DFT results

compound, space group, case, theory, result, experiment
TaVMoP3, P3m1, -, DFT (PBEsol), mass per unit volume 8.208 g/cc; mean distance to the closest neighbouring atom 2.418 Å; lattice constant a 3.201 Å; lattice constant c 9.595 Å; avg. NN distance at the V site (6 neighbors) 2.378 Å, -
zinc-blende cadmium(II) telluride, #216, +1.5% biaxial strain in the (001) plane, DFT (PBEsol), mass per unit volume 5.833 g/cc; mean distance to the closest neighbouring atom 2.811 Å; shortest Cd nearest-neighbour distance 2.811 Å; first-shell Cd bond distance (max.) 2.811 Å; relative change in the (001) interplanar spacing -2.047 %, "unstrained CdTe (cubic, F-43m): density = 5.86 g/cm³"
tetragonal Nb2VCN2, #107, -, DFT (PBEsol), mass per unit volume 7.585 g/cc; mean distance to the closest neighbouring atom 2.092 Å; lattice constant a 3.067 Å; lattice constant c 12.88 Å; avg. NN distance at the Nb site (6 neighbors) 2.172 Å, -
tetragonal titanium monoaluminide, #129, 4 + 4 superlattice, DFT (PBEsol), mass per unit volume 3.802 g/cc; mean distance to the closest neighbouring atom 2.815 Å; lattice constant a 2.815 Å; lattice constant c 16.51 Å; mean Al–neighbor distance (12 nearest neighbors) 2.849 Å; mean Ti–neighbor distance (12 nearest neighbors) 2.849 Å, TiAl (P4/mmm): density = 3.9 g/cm³